At the OFR2 level, Rh2TaMg (space group P4/mmm, no. 123) shows an average DOS within approximately ±0.2 eV of the Fermi level of 0.729 states/eV per atom and an avg. Fermi velocity vF of 3.798 10⁵ m/s.
According to AM05, GaInB2P4 (space group Amm2, no. 38) has an average DOS within approximately ±0.2 eV of the Fermi level of 0.017 states/eV per atom.
According to HSE06 hybrid DFT, NbZrN2 (space group P4/mmm, no. 123) (shear strain of +2.25% between the [110] and [001] directions) has an average DOS within approximately ±0.2 eV of the Fermi level of 0.368 states/eV per atom, an avg. Fermi velocity vF of 9.610 10⁵ m/s, an energy difference ΔE with respect to the unstrained lattice of 2.339 meV atom⁻¹ and a shearing stress of 2.964 GPa.
According to DFT (PBEsol), SnCuAg (space group P-6m2, no. 187) (in the AgCuGa lattice) has an average DOS within approximately ±0.2 eV of the Fermi level of 0.229 states/eV per atom and an avg. Fermi velocity vF of 9.150 10⁵ m/s.
According to DFT-LDA, CuBaAs2 (space group Cmcm, no. 63) (in the BaPdAs2 lattice) has an average DOS within approximately ±0.2 eV of the Fermi level of 0.348 states/eV per atom.
According to v2-sregTM, Zr2Ge (space group I4/mcm, no. 140) has an average DOS within approximately ±0.2 eV of the Fermi level of 0.479 states/eV per atom.
According to WC, trigonal BaSi2 (space group P-3m1) (+2.4% uniaxial strain along [0001], other dimensions held) has an average DOS within approximately ±0.2 eV of the Fermi level of 0.343 states/eV per atom, an avg. Fermi velocity vF of 5.742 10⁵ m/s and a longitudinal stress in uniaxial tension (+) or compression (−) of 1.642 GPa.
According to TPSS, MoHfGe2 (space group R-3m, no. 166) has an average DOS within approximately ±0.2 eV of the Fermi level of 0.607 states/eV per atom and an avg. Fermi velocity vF of 2.958 10⁵ m/s.